## SiO2 on Si(110), Si dangling bond (backed by three Si, a centre of the Pb family) near the interface, 0.8 Å into the Si from interface 2
HSE06 results
remark: one site in one model; one charge is only metastable; this method failed its lab check
E(0/-1) − EV, with EV of Si: 1.14 eV
trap level depth Ec − Et for the 0/-1 transition, relative to Ec of silicon: -0.01 eV
(0/-1) charge transition level above the a-SiO2 VBM: 4.74 eV
conduction band minimum of amorphous SiO2 minus the (0/-1) charge transition level: 2.74 eV

## an O vacancy near the interface of HfO2/SiO2 on Si(110), 2.9 Å into the amorphous HfO2 from interface 2, the first interface of SiO2 with HfO2, at a site bonded to 4 Hf
HISS results
remark: one site in one model; one charge is only metastable; the glass itself may hold the carrier; a nearby site is lower; a lower state of another sort isn't counted; the same calculation in HSE06 missed its lab check
E(+1/0) − EV, with EV of Si: 1.45 eV